Calculated properties

With r2SCAN, we obtain for AlLuB2O6 (space group C2/c, no. 15) a cell volume per atom of 8.4 A^3/atom. Calculations on Ga2SeS2 (space group Imm2) with r2SCAN+rVV10 yield a cell volume per atom of 22.4 A^3/atom. Calculations on CsMoCl3 (space group C2/c) with r2SCAN+U+rVV10 yield a total magnetic moment per atom of 0.00 μB per atom. With HSE06, we obtain for V2SCl2 (space group R3m, no. 160) a maximum local magnetic moment of 2.41 μ_B, a magnetization of 0.00 T and a min(E_non-FM) − E_FM of -156 meV per magnetic atom. Calculations on magnesium hydroxychloride (Mg(OH)Cl) (space group P63mc, no. 186) (no spin) with PBE yield a cell volume per atom of 14.2 A^3/atom. Calculations on bismuth oxide (Bi2O3) (space group R-3c, no. 167) with HSE06 yield a calculated band gap of 3.09 eV. As measured, Bi2O3 (P21/c) has a band gap of 2.9 eV. With r2SCAN+rVV10, we obtain for ScHgCsF6 (space group Pmmm, no. 47) a cell volume per atom of 19.1 A^3/atom. With HSE06, we obtain for Tl2P2S6 (space group Immm, no. 71) a calculated band gap of 2.63 eV. With r2SCAN+rVV10, we obtain for FeMnOF5 (space group P1, no. 1) a D_calc of 4.13 g/cm³, an E_hull (compound itself excluded from the hull) of 41 meV per atom and an E_coh per atom of 4.45 eV per atom. Calculations on ZnMoN2 (space group P63/mmc) with r2SCAN yield a D_calc of 7.96 g/cm³ and an E_coh per atom of 4.58 eV per atom. With r2SCAN+rVV10, we obtain for InO2H2F (space group Cc, no. 9) a D_calc of 4.53 g/cm³ and an E_coh per atom of 4.02 eV per atom. With r2SCAN+rVV10, we obtain for CrN3H6 (space group P63/m, no. 176) a calculated E_g (direct) of 2.90 eV.